First-principles data

a-HfO2 with an OH site density of 6.7 sites/nm², tris(cyclopentadienyl)lanthanum adsorbed, 1.19 nm² cell by transition-state theory on HSE06-D3(BJ)//r2SCAN+rVV10 (remark: not checked against measurements; one patch of a glass that a learned potential made) => molecular desorption activation energy from the local Arrhenius slope at 250 °C 1.74 eV, base-10 logarithm of the rate constant for desorption of the intact molecule in s⁻¹ at 150 °C -2.1, base-10 logarithm of the rate constant for desorption of the intact molecule in s⁻¹ at 250 °C 1.9, base-10 logarithm of the rate constant for desorption of the intact molecule in s⁻¹ at 350 °C 4.6, base-10 logarithm of the rate constant for desorption of the intact molecule in s⁻¹ at 450 °C 6.5